Simulation summary

Formula  Space group  Method  Remark  Result
RhZn2Al6  P-62m  HSE06  without LO-TO splitting  top zone-centre optical mode 313 cm^-1
GaSrH5  P21  evGW0@r2SCAN  -  computed band gap E_g 5.14 eV